Simulation summary

When the etch step (*O)2ZrF2 + HF(g) + H2O(g) → (*O)ZrF3···*OH + H2O(g) (HF adding across the Zr-O back bond, with H2O as the proton's relay; once the site has reacted with 1 HF; Zr in place of the reacting Si atom; the site also has a dative bond to *OH) on OH-terminated SiO₂(101) (α-cristobalite, single silanols, 4.9 OH nm⁻²) (1.63 nm² surface cell) is calculated with RPBE//r2SCAN+rVV10 (remark: r2SCAN+rVV10 missed its lab check on barriers; the product is barely a minimum), the reverse barrier height measured from the adsorbed product state is 0.07 eV.